First-principles data

amorphous La0.5Sc0.5O1.29N0.14 on GaN by r2SCAN with hybrid band edges (remark: a learned potential made the glass) → hole barrier -0.377 eV